MoB$_{3}$ in R-3m, #166 | CHGNet 0.3.0 (machine-learned potential) | lowest Γ-point phonon frequency excluding acoustic modes (imaginary reported as negative) 115.0 cm^-1
Y$_{3}$MgC in Pm-3m, #221 | MACE-MPA-0 (machine-learned potential) | volume per atom 24.5 A^3/atom
CuRh$_{2}$Nb in P4/mmm, #123 | HSE06 hybrid DFT | Debye temperature from elastic constants 440.3 K
ordered In$_{0.25}$Al$_{0.75}$Bi in Cm, #8 | r2SCAN meta-GGA | lowest Γ-point phonon frequency excluding acoustic modes (imaginary reported as negative) 28.31 cm^-1
Ag$_{2}$CuAu$_{3}$ in C2/m, #12, uniaxial strain ε = -1.5% along [010] | EAM (force field) | ΔE vs. the undeformed cell 0.549 meV/atom | axial stress under uniaxial loading (tensile positive) -0.711 GPa
BaSnSb2O8 in P-3m1 | PBEsol+D3(BJ) | lowest Γ-point phonon frequency excluding acoustic modes (imaginary reported as negative) -114.1 cm^-1 | one-third of the trace of the high-frequency dielectric tensor 3.770 | static refractive index n(0) averaged over directions 1.942 | extraordinary minus ordinary refractive index -0.072
Pt$_{2}$KAs$_{2}$ in I4/mmm, #139 | r2SCAN meta-GGA | lowest Γ-point phonon frequency excluding acoustic modes (imaginary reported as negative) -52.75 cm^-1
AlIn$_{5}$As$_{2}$Sb$_{4}$ in P3m1, #156, (0001) in-plane biaxial strain of -1% | DFT (PBEsol) | ΔE vs. the undeformed cell 1.911 meV/atom | mean in-plane stress σ$_{∥}$ (positive = tensile) -0.985 GPa
Mg2Zn3Se4Te in Imm2, at 4 GPa | r²SCAN+D4 | calculated energy gap 2.05 eV
Ba$_{2}$Sb in Fm-3m, #225 | r2SCAN meta-GGA (remark: without LO-TO splitting) | top zone-centre optical mode 107 cm^-1
CdZn$_{3}$SSe$_{2}$Te in P1, #1, uniaxial strain ε = +0.8% along [001] | r2SCAN meta-GGA | lowest Γ-point phonon frequency excluding acoustic modes (imaginary reported as negative) 59.71 cm^-1 | one-third of the trace of the high-frequency dielectric tensor 6.620 | static refractive index n(0) averaged over directions 2.573
Ga$_{2}$AgNaS$_{4}$ in I-42m, #121 | DFT (PBEsol) (remark: without LO-TO splitting) | top zone-centre optical mode 354 cm^-1
Hf$_{2}$PbSrO$_{6}$ in Imm2, #44, uniaxial ε_[001] = +2%, ε$_{⊥}$ = 0 | DFT (PBEsol) | ΔE vs. the undeformed cell 4.822 meV/atom | axial stress under uniaxial loading (tensile positive) 5.463 GPa
Mg2Zn3CdO6 in P1 | DFT (PBEsol) | orientationally averaged effective hole mass (harmonic average) 0.779 m_e | G$_{VRH}$ 35.97 GPa | Young's modulus (Voigt–Reuss–Hill average) 98.63 GPa | largest normal-mode wavenumber at the simulation cell's Brillouin-zone center 552.8 cm^-1 | excess enthalpy over a mechanical mixture of Cc MgZn$_{2}$O$_{3}$ and Cc MgCd$_{2}$O$_{3}$ 9.779 meV/atom | Poisson's ratio (Hill) 0.371
Pt$_{3}$Cr$_{2}$ in I4/mmm, #139 | r2SCAN meta-GGA (remark: doubtful: it relaxed to a cell whose proportions differ from the given one's by over 8%) | lowest Γ-point phonon frequency excluding acoustic modes (imaginary reported as negative) 68.31 cm^-1
RbIBr2 in R-3m | MS1 | orientationally averaged effective hole mass (harmonic average) 1.634 m_e
MgBa$_{2}$Te$_{2}$Cl$_{2}$ in I4/mmm, #139 | BLYP | calculated energy gap 1.35 eV
SnNi$_{5}$ in Cmmm, #65 | HSE06 hybrid DFT | E$_{form}$ 0.02 eV/atom
ZnAgSrBa in R3m, #160 | SevenNet-l3i5 (machine-learned potential) | elastic modulus C$_{44}$ 2.02 GPa | Poisson's ratio (Hill) 0.337 | longitudinal wave speed c$_{L}$ in a polycrystal 2.380 km/s | polycrystalline transverse sound velocity 1.181 km/s | Debye temperature from elastic constants 116.9 K
MoTi$_{2}$ in C2/m, #12 | HSE06 hybrid DFT | mean density of states in a window of roughly ±0.2 eV centred on E$_{F}$ 1.023 states/eV per atom | ⟨v$_{F}$⟩ 3.357 10⁵ m/s
ordered Ga$_{0.8}$Al$_{0.2}$As in I-4m2, #119 | DFT (PBEsol) | m$_{e}$* 0.04 m_e
AlTa$_{2}$ZrC$_{2}$ in P6$_{3}$mc, #186 | MACE-MPA-0 (machine-learned potential) | B$_{0}$ 201 GPa
SiS in Cmc2$_{1}$, #36, (010) in-plane biaxial strain of +3% | r²SCAN+D3(BJ) | volume per atom 22.7 A^3/atom
Ba2Y2Li3Ag in I4mm | DFT (PBEsol) | longitudinal wave speed c$_{L}$ in a polycrystal 3.084 km/s | polycrystalline transverse sound velocity 1.722 km/s | Debye temperature from elastic constants 184.7 K